First-principles data

With PBEsol, we obtain for tetragonal AlGa2Sb3 (I-4m2, tetragonal) (+3.6% uniaxial strain along [100]) (remark: without LO-TO splitting) a highest phonon wavenumber at q = 0 (without LO–TO splitting) of 318 cm⁻¹.